First-principles data

compound; symmetry; system; functional; remark; result; measured
P1 S9 Te2 Zr6; -; two-dimensional structure, middle pair; PBEsol; -; "theoretical widest band gap in the vicinity of the Fermi level 0.613 eV; theoretical energy gap between occupied and unoccupied states 0.613 eV"; -
Ca6La3Al2GaN3; C2/m; -; PBEsol; -; average volume per atom 23.4 Å3/atom; -
trigonal Hf2 S4 Se2 Zr1; #164; -; r²SCAN+D3(BJ); -; "lattice parameter a 3.675 Å; c 17.91 Å"; -
triclinic In1 La3 Ni1 S6 Sb1; #1; middle pair; HSE06; not the ground state; "theoretical widest band gap in the vicinity of the Fermi level 1.184 eV; theoretical energy gap between occupied and unoccupied states 1.184 eV; net spin magnetic moment per cell 4 μ_B; highest spin magnetic moment among all atomic sites 1.516 μ_B"; -
rhombohedral Br6 Cs1 Na1 Pb2; #146; neutral Pb vacancy (site 2 of 2), 40-atom cell, from the pure elements; LDA; doubtful: it includes the strain energy of another functional's geometry; defect formation enthalpy ΔHf 3.77 eV; -
monoclinic ordered Ta0.375Nb0.625P; #8; substitutional Ge impurity at the P site (site 4 of 8), 1 in 16; PBEsol; -; substitution energy 1.87 eV; -
YHBrI; P-3m1; sheet, 1 layer; HISS+SOC; doubtful; ionization energy 6.66 eV; -
Co4NiIn5; P4/mmm; (110) surface, 6.5 Å film; r²SCAN; doubtful; vacuum work function 4.24 eV; -
U3Bi4; I-43d; Sn substituting for Bi, 12.5% Sn; PBEsol; -; "lattice parameter a 9.188 Å; average distance from the impurity site to the 9 nearest atoms 3.256 Å; atomic volume change ΔΩ/Ω0 -0.906 %"; -
monoclinic Li1 O2; #14; neutral O vacancy (4-fold site), 24-atom cell; PBEsol; -; "mean outward relaxation of the nearest neighbours around the defect -0.760 Å; maximum change in position of a host atom 0.844 Å"; -
monoclinic Mo10 Ta1(110) surface; #12; 8.3 Å film; r²SCAN; -; density of states within about 0.2 eV of the Fermi energy 0.860 states/eV per atom; -
trigonal Cr4 Te8 V1; #164; -; PBEsol; -; "lattice parameter a 7.749 Å; c 5.900 Å"; -
monoclinic ordered GaSe0.75S0.25; #12; two-dimensional structure, 2 layers; rVV10; -; ionization energy 5.75 eV; -
orthorhombic As1 O1 Y1(100) surface; #44; 9.8 Å film; r²SCAN; doubtful: the cell's symmetry or starting geometry may have kept it from a lower structure; surface energy γ 1.01 J m-2; -
trigonal Cd2 H2 O3; #164; two-dimensional structure, 2 layers; MGGAC; -; CBM depth below vacuum 2.52 eV; -
Mo4AlS8; F-43m; Ti substituting for Mo, 1 in 8; r²SCAN; -; "density of states within about 0.4 eV of the Fermi energy 0.368 states/eV per atom; near-EF spin polarization 5.58 %; net spin magnetic moment per cell 2.608 μ_B; highest spin magnetic moment among all atomic sites 0.569 μ_B"; -
Ga8P7As; P1; neutral Ga vacancy (site 5 of 8), 32-atom cell; RS-DDH; doubtful; "net spin magnetic moment per cell 0.500 μ_B; highest spin magnetic moment among all atomic sites 0.275 μ_B"; -
orthorhombic ZnSiN2; Pna21; V substituting for Si, 1 in 8; BEEF-vdW; -; theoretical energy gap between occupied and unoccupied states 0.361 eV; -
monoclinic Ti3 W5; #12; neutral W vacancy (next to 2 Ti and 12 W), 24-atom cell, Ti-rich; r²SCAN+SOC; doubtful: it includes the strain energy of another functional's geometry; defect formation enthalpy ΔHf 4.40 eV; -
monoclinic Br1 Co1 Te1; #12; two-dimensional structure, 1 layer; optPBE-vdW; doubtful: it includes the strain energy of another functional's geometry; E_form -0.32 eV atom⁻¹; -
Sc3RhNi2Si3; Amm2; -; PBEsol; -; E_form -0.96 eV atom⁻¹; -
rhombohedral Au2 Sn3; #167; -; HSE06; doubtful: it includes the strain energy of another functional's geometry; E_form -0.05 eV atom⁻¹; -
BaSi2; P4332; neutral Si interstitial, 24-atom cell; HSE06; doubtful; "theoretical widest band gap in the vicinity of the Fermi level 0.343 eV; theoretical energy gap between occupied and unoccupied states 0.343 eV"; undoped BaSi2 (orthorhombic BaSi2 type, Pnma): band gap = 1.3 eV (300 K, indirect)
Cu3SbTe4; I-42m; Ag substituting for Cu (site 2 of 2), 1 in 12; r²SCAN+SOC; -; density of states within about 0.4 eV of the Fermi energy 0.345 states/eV per atom; -
triclinic In3 N2 P1; #1; -; r²SCAN; -; "lattice parameter a 3.730 Å; unit-cell parameter b 6.137 Å; c 9.935 Å"; -
MgGa2SiN4; I-42m; (100) surface, 4.5 Å film; HSE06; doubtful: it includes the strain energy of another functional's geometry; surface energy γ 3.39 J m-2; -
rhombohedral Mo2 O11 Ta1 V1; #160; two-dimensional structure, 1 layer; HSE03; doubtful; CBM depth below vacuum 7.33 eV; -
tetragonal Mg4 Sr1 Y3; #123; substitutional Ag impurity at the Mg site, 1 in 16; MS0; -; density of states within about 0.4 eV of the Fermi energy 0.883 states/eV per atom; -
tetragonal Co7 Mn3(101) surface; #123; 9.6 Å film; PBEsol; "not the ground state; doubtful"; "density of states within about 0.2 eV of the Fermi energy 1.297 states/eV per atom; near-EF spin polarization -24.23 %; highest spin magnetic moment among all atomic sites 3.161 μ_B"; -
orthorhombic Co1 Ge1 Hf1(001) surface; #62; 14.2 Å film; MS1; -; theoretical band gap Eg 0.00 eV; -
Y8GaSe4S3; R-3m; Br substituting for Se (site 2 of 2), 1 in 8; HSE06; -; substitution energy 1.61 eV; -
Th3N4; R-3m; neutral N interstitial, 28-atom cell; SOGGA; doubtful: the moment doesn't fit the electron count, so bands are partly filled on this k-mesh; "net spin magnetic moment per cell 0.554 μ_B; highest spin magnetic moment among all atomic sites 0.093 μ_B"; -